Computed values

When a layer of atomic O on the Rh(111) surface (5.3 O atoms/nm²) is calculated with rev-vdW-DF2 (remark: this method missed its lab check on pure metals), the mean adsorption energy per O atom (O taken from gaseous H2O minus H2, negative if exothermic) is 0.28 eV.